DFT results

At the HSE level, ZnMg5N4 [Pmmn] shows a magnetic moment per atom of 0.00 μB/atom. At the r²SCAN+rVV10 level, NbAgK2S4 [Fddd] shows a magnetic moment per atom of 0.00 μB/atom. At the r²SCAN+rVV10 level, Rb2SHI [P2_1/m] shows a magnetic moment per atom of 0.00 μB/atom. At the PBE0 level, PdCa9Ba17O27 [Cm] shows a magnetic moment per atom of 0.00 μB/atom. At the HSEsol level, BeHg7Tl24Br40 [I-4m2] shows a magnetic moment per atom of 0.00 μB/atom. According to r²SCAN, Al2Ni6La3 [Im-3m] has a magnetic moment per atom of 0.13 μB/atom. At the r²SCAN+rVV10 level, BeHg3S4 [I-42m] shows a magnetic moment per atom of 0.00 μB/atom. According to HSEsol, Mg3Te2Se [Cc] has a magnetic moment per atom of 0.00 μB/atom. At the r²SCAN level, Sc4Ni3Ir [Im-3m] shows a magnetic moment per atom of 0.00 μB/atom. According to r²SCAN, Zr6O2N [P-31m] has a magnetic moment per atom of 0.00 μB/atom. According to r²SCAN+rVV10, NaSnP [P63mc] has a magnetic moment per atom of 0.00 μB/atom. At the r²SCAN level, PtTi15Si16 [Cm] shows a magnetic moment per atom of 0.00 μB/atom.